Crystal; Case; Theory; Remark; Result
nickel interstitial in amorphous GeO₂; charge +2, mean over cells' lowest sites; r2SCAN; a learned potential made the glass; "Bader charge of Ni 1.35 e; net spin moment 2 μB"
bare NiSi(010), in the setting Pnma, whose b is the shortest axis; "surface Ni atom (bonded to 4 Si, and to I and Ti of the adsorbate; 0.2 Å above the adsorbate-free surface's top heavy atom) beside reacted TiI4 (split into I2Ti (on Ni and Si), I (on Si) and I (on Ni)), coverage 0.89 per nm²"; r2SCAN on r2SCAN+rVV10 geometries; "the thin slab distorts; the surface is metastable, as it has a lower form; other products may be lower"; "Bader charge of Ni (ground state) -0.44 e; Bader charge of Ni (with the core hole, counting its charge) -0.06 e"
an extra Ni atom in amorphous Al2SiO5; charge 0, mean over cells; r2SCAN; a learned potential made the glass; "Bader charge of Ni (at the start of migration) 0.03 e; net spin moment (at the start of migration) 0.0 μB; distance from Ni to its nearest atom (at the start of migration) 1.85 Å; strain energy of the glass (at the start of migration) 0.73 eV"
nickel interstitial in amorphous Y₂O₃; charge +2, mean over cells' lowest sites; r2SCAN; a learned potential made the glass; "Bader charge of Ni 1.03 e; net spin moment 1 μB"